compound & symmetry & method & volume [Å³ per atom] \\
\hline
Sc5B8Bi2 & P-6m2 & r2SCAN+rVV10 & 13.6 \\